DFT results

We ran SevenNet-0 (machine-learned potential) on Fe₂SeTe [#59] (-2.4% uniaxial strain along [001], other dimensions held) (remark: doubtful: it relaxed to a cell whose proportions differ from the given one's by over 8%) and found that its ΔE vs. the undeformed cell is 3.673 meV per atom and its applied uniaxial stress (σ > 0 for tension) is -2.965 GPa.
When Ru₃NbO₈ [#148] (-1.2% uniaxial strain along [1-100]) is calculated with GFN1-xTB (tight binding), the ΔE vs. the undeformed cell is 0.294 meV per atom and the applied uniaxial stress (σ > 0 for tension) is -1.245 GPa.
When GaInS₃ [#12] (-1% biaxial strain in the (100) plane) is calculated with GGA-PBE, the ΔE vs. the undeformed cell is 0.863 meV per atom and the average in-plane normal stress (+ tensile, − compressive) is -0.616 GPa.
When LaLiSb₂O₇ [#119] (-1.5% biaxial strain in the (001) plane) is calculated with PET-OMat-S+D3(BJ) (machine-learned potential), the ΔE vs. the undeformed cell is 3.039 meV per atom and the average in-plane normal stress (+ tensile, − compressive) is -2.328 GPa.
When antifluorite Na₂Se (+2% uniaxial strain along [001]) is calculated with GGA-PBEsol, the ΔE vs. the undeformed cell is 1.179 meV per atom and the applied uniaxial stress (σ > 0 for tension) is 0.776 GPa.
When Co₂Mo [#227] (-2.4% biaxial strain in the (001) plane) is calculated with PET-OMat-S (machine-learned potential), the ΔE vs. the undeformed cell is 18.82 meV per atom and the average in-plane normal stress (+ tensile, − compressive) is -10.98 GPa.
When Sn₂Si₃Ge₅ [#160] (-1.5% biaxial strain in the (11-20) plane) is calculated with GFN1-xTB (tight binding), the ΔE vs. the undeformed cell is 4.137 meV per atom and the average in-plane normal stress (+ tensile, − compressive) is -1.745 GPa.
When 10H-ZnS (+1.6% biaxial strain in the (0001) plane) is calculated with MACE-MPA-0 (machine-learned potential), the ΔE vs. the undeformed cell is 4.664 meV per atom and the average in-plane normal stress (+ tensile, − compressive) is 2.245 GPa.
When GeSi₅N₈ [#6] (-1.5% biaxial strain in the (010) plane) is calculated with GGA-PBEsol, the ΔE vs. the undeformed cell is 8.009 meV per atom and the average in-plane normal stress (+ tensile, − compressive) is -7.946 GPa.
We ran PET-OMAD-S (machine-learned potential) on Al₂Y₂GeSi [#12] (+1.5% biaxial strain in the (100) plane) and found that its ΔE vs. the undeformed cell is 5.842 meV per atom and its average in-plane normal stress (+ tensile, − compressive) is 3.028 GPa.
When β-BiI (+1% uniaxial strain along [100]) is calculated with DFT-LDA, the ΔE vs. the undeformed cell is 0.182 meV per atom and the applied uniaxial stress (σ > 0 for tension) is 0.146 GPa.
When InScN₂ [#166] (-4.5% uniaxial strain along [0001]) is calculated with MACE-MPA-0 (machine-learned potential), the ΔE vs. the undeformed cell is 19.83 meV per atom and the applied uniaxial stress (σ > 0 for tension) is -11.79 GPa.
When Al4P3As [Cm] (+3.6% biaxial strain in the (001) plane, other dimensions held) is calculated with GFN1-xTB (tight binding), the ΔE vs. the undeformed cell is 24.92 meV per atom and the average in-plane normal stress (+ tensile, − compressive) is 4.778 GPa.
When rhombohedral Sb [R-3m] (+1.2% uniaxial strain along [0001]) is calculated with SCAN, the ΔE vs. the undeformed cell is 0.564 meV per atom and the applied uniaxial stress (σ > 0 for tension) is 0.578 GPa.
When InGa3N3Sb [Pmm2] (+0.8% uniaxial strain along [100]) is calculated with MACE-MPA-0 (machine-learned potential), the ΔE vs. the undeformed cell is 0.389 meV per atom and the applied uniaxial stress (σ > 0 for tension) is 0.954 GPa.
When Hf₈N₅ [#115] (+1.2% uniaxial strain along [001]) is calculated with PET-OMat-S (machine-learned potential), the ΔE vs. the undeformed cell is 1.588 meV per atom and the applied uniaxial stress (σ > 0 for tension) is 2.882 GPa.